Computed values

| compound | system | method | remark | initial-state O 1s core-level shift (CLS) from the mean O binding energy in the defect-free film [eV] | initial-state contribution to the O 1s binding energy shift, referenced to the same atom with no defect present [eV] |
|---|---|---|---|---|---|
| a-InGaZnO4 cooled at a rate of 270 × 10¹² K/s | O atom (bonded to 1 In and 3 Zn; 3.61 Å from the defect) at interstitial H (charge +1; as a hydroxyl; nearest metals Ga at 2.3 Å, Ga at 2.7 Å, Zn at 2.7 Å, In at 2.8 Å and Zn at 3.0 Å) | r2SCAN meta-GGA | not checked against measurements; a learned potential made the glass; without the cell's charged background, about 0.2 eV higher per unit of positive charge; with the core hole its sign may differ | -0.12 | 0.21 |